| formula | case | functional | remark | result |
|---|---|---|---|---|
| reaction Ru(Me-amd)2(CO)2* → Ru(Me-amd)(CO)2* + Me-amd* on Ru(0001) precovered with 12.6 Si per nm² | 1.59 nm² cell, Me-amd: N,N'-dimethylacetamidinate | harmonic transition-state theory on RPBE//rev-vdW-DF2 | the surface itself rearranges; an adsorbed state may be short-lived; the layer has a lower arrangement that the search missed; the search may have missed a lower arrangement of the layer; the path may rise further; only an estimate, as no saddle converged; may be too fast, as any rise to the separated fragments isn't counted; the reactant is unbound in this method, so this means little | log10 k_f(200 °C) in s⁻¹ 12.4; log10 k_f(300 °C) in s⁻¹ 12.4; log10 k_f(400 °C) in s⁻¹ 12.4 |
| reaction Rh(EtCp)(chd)* → Rh(EtCp)* + chd* on Rh(211) precovered with 7.9 NH per nm² | 1.78 nm² cell, chd: 1,3-cyclohexadiene | harmonic transition-state theory on rev-vdW-DF2 | this method missed its lab check on clean surfaces' barriers; may be too fast, as any rise to the separated fragments isn't counted | log10 k_f(200 °C) in s⁻¹ 1.6; log10 k_f(300 °C) in s⁻¹ 3.3; log10 k_f(400 °C) in s⁻¹ 4.5 |
| MoCl4* → MoCl3* + Cl* on Mo(321) precovered with 5.4 Si/nm² | cell cross-section 1.11 nm^2 | harmonic transition-state theory on rev-vdW-DF2 | this method missed its lab check on clean surfaces' barriers; it may split as it lands; may be too fast, as any rise to the separated fragments isn't counted | log10 k_f(200 °C) in s⁻¹ 12.2; log10 k_f(300 °C) in s⁻¹ 12.3; log10 k_f(400 °C) in s⁻¹ 12.4 |
| CH3OH(ads) → CH2OH(ads) + H(ads) on Ir(211) at a CH2CHCH2 precoverage of 1.8 nm⁻² | cell cross-section 1.09 nm^2 | harmonic transition-state theory on rev-vdW-DF2 | this method missed its lab check on clean surfaces' barriers | log10 k_f(200 °C) in s⁻¹ 8.3; log10 k_f(300 °C) in s⁻¹ 9.0; log10 k_f(400 °C) in s⁻¹ 9.6; base-10 logarithm of the per-site reverse rate constant in s⁻¹ at 300 °C and unit coverages 2.1 |
| reaction Al(N(CH3)2)2* → Al(N(CH3)2)* + N(CH3)2* on Al/Cu-terminated θ-CuAl2(101) | - | harmonic transition-state theory on RPBE//rev-vdW-DF2 | the surface itself rearranges | log10 k_f(200 °C) in s⁻¹ 11.3; log10 k_f(300 °C) in s⁻¹ 11.6; log10 k_f(400 °C) in s⁻¹ 11.9; base-10 logarithm of the per-site reverse rate constant in s⁻¹ at 300 °C and unit coverages 9.7 |
| the reaction Co(Me-amd)2* → Co(Me-amd)* + Me-amd* on Si-terminated CoSi2(111) precovered with 5.4 CH3 per nm² | 1.49 nm² cell, Me-amd: N,N'-dimethylacetamidinate | harmonic transition-state theory on rev-vdW-DF2 | this method missed its lab check on clean surfaces' barriers; the surface itself rearranges; an adsorbed state may be short-lived; the barrier may be far too high, as the path may not begin at the reactant's lowest pose; the barrier may be far too high, as the top wasn't joined to the reactant; no saddle, as the path falls straight to the products; may be too fast, as any rise to the separated fragments isn't counted | log10 k_f(200 °C) in s⁻¹ 9.5; log10 k_f(300 °C) in s⁻¹ 10.1; log10 k_f(400 °C) in s⁻¹ 10.6 |
| reaction Hf(NH3)CpCl2* → HfCpCl2* + NH3* on Hf/N-terminated HfN(100) | - | harmonic transition-state theory on optB88-vdW//rev-vdW-DF2 | the same calculation in rev-vdW-DF2 missed its lab check on barriers | log10 k_f(200 °C) in s⁻¹ 12.0; log10 k_f(300 °C) in s⁻¹ 12.3; log10 k_f(400 °C) in s⁻¹ 12.4; base-10 logarithm of the per-site reverse rate constant in s⁻¹ at 300 °C and unit coverages 4.7 |
| surface reaction Ni(CO)4_ads → Ni(CO)3_ads + CO_ads on NiAl(100), Al termination | - | harmonic transition-state theory on RPBE//rev-vdW-DF2 | it probably has a faster way to split; no saddle, as the path falls straight to the products | log10 k_f(200 °C) in s⁻¹ 13.0; log10 k_f(300 °C) in s⁻¹ 13.1; log10 k_f(400 °C) in s⁻¹ 13.1; base-10 logarithm of the per-site reverse rate constant in s⁻¹ at 300 °C and unit coverages 3.0; common logarithm of the reaction probability per molecule striking the surface from the gas at 300 °C -0.8 |